Calculated properties

FePt2 [I4/mmm], (110) surface, 9.6 Å film by PBEsol+DMFT → largest paramagnetic-state d-shell local moment at long times 2.907 μ_B, largest instantaneous d-shell moment m_inst 3.047 μ_B
Ba2 Cu1 N2 (100) surface [I4/mmm, #139], 6.0 Å film by PBEsol+DMFT → largest paramagnetic-state d-shell local moment at long times 0.019 μ_B, largest instantaneous d-shell moment m_inst 0.447 μ_B, mass enhancement factor 1.002
Sc2MnPt9 [P4/mmm], neutral Mn-on-Pt antisite (site 1 of 4), 24-atom cell by PBEsol+DMFT → largest paramagnetic-state d-shell local moment at long times 3.988 μ_B, largest instantaneous d-shell moment m_inst 4.084 μ_B
Co3B2O6 [Pnnm], In substituting for Co (site 2 of 2), 1 in 12 by PBEsol+DMFT (remark: not the ground state) → largest paramagnetic-state d-shell local moment at long times 2.897 μ_B, largest instantaneous d-shell moment m_inst 2.916 μ_B